First-principles data

Calculations on a film with its surfaces parallel to the (100) planes of AsNbSi (thickness of about 10 Å, with substitution of the outermost As by N) with DFT-PBEsol yield a DOS within ~0.2 eV of E<sub>F</sub> of 0.406 states/eV per atom.
With DFT-PBE, we obtain for rocksalt niobium carbide [Fm-3m, No. 225] a DOS within ~0.2 eV of E<sub>F</sub> of 0.361 states/eV per atom and a mean carrier speed at the Fermi energy of 8.155 10⁵ m/s.
Calculations on Au<sub>3</sub>Pt [C2/m, No. 12] with RPBE yield a DOS within ~0.2 eV of E<sub>F</sub> of 0.386 states/eV per atom and a mean carrier speed at the Fermi energy of 7.835 10⁵ m/s.
Calculations on the (010) face of orthorhombic NiSiTi (t<sub>film</sub> = 7.3 Å) with PW91 yield a DOS within ~0.2 eV of E<sub>F</sub> of 1.032 states/eV per atom.
Calculations on the (110) face of Ge<sub>2</sub>NiRu [P4/mmm, No. 123] (t<sub>film</sub> = 8.6 Å) with DFT-PBE yield a DOS within ~0.2 eV of E<sub>F</sub> of 0.665 states/eV per atom.
Calculations on a 2D sheet of 1T-PtSSe (3L) with DFT (LDA) (remark: doubtful) yield a DOS within ~0.2 eV of E<sub>F</sub> of 0.166 states/eV per atom.
Calculations on the (0001) surface of 4H-Ag [P63/mmc] (11.9 Å film) with PW91 yield a DOS within ~0.2 eV of E<sub>F</sub> of 0.287 states/eV per atom.
Calculations on the (100) face of NbP<sub>2</sub>Ti [Imm2, No. 44] (t<sub>film</sub> = 8.3 Å) with DFT-PBE yield a DOS within ~0.2 eV of E<sub>F</sub> of 0.924 states/eV per atom.